Computed values

[r²SCAN] Ga2AgSi2AsP4 (space group C2): enthalpy of formation = -0.28 eV atom⁻¹
[r2SCAN+U] MnCd3O4 (space group Pm-3m): enthalpy of formation = -1.46 eV atom⁻¹
[GGA-PBEsol] CsHo2Te3 (space group R3m): enthalpy of formation = -1.36 eV atom⁻¹
[r²SCAN] SrGeB2O6 (space group R-3): enthalpy of formation = -2.59 eV atom⁻¹
[r²SCAN] La4Zn2O (space group I4/mmm): enthalpy of formation = -1.04 eV atom⁻¹
[r2SCAN+rVV10] BiSbAs2 (space group P3m1): enthalpy of formation = 0.02 eV atom⁻¹
[r2SCAN+rVV10] La5AsS4 (space group I4/mmm): enthalpy of formation = -2.35 eV atom⁻¹
[r²SCAN] Zr2YN3 (space group I4/mmm): enthalpy of formation = -1.92 eV atom⁻¹
[r²SCAN] GaAlB2O6 (space group R-3): enthalpy of formation = -2.65 eV atom⁻¹
[r²SCAN] TiFe5O8 (space group R-3m): enthalpy of formation = -1.90 eV atom⁻¹
[r²SCAN] Y4AsSe3 (space group P4/mmm): enthalpy of formation = -1.99 eV atom⁻¹
[vdW-DF-cx] ZrGeSb (space group P4/nmm): enthalpy of formation = -0.67 eV atom⁻¹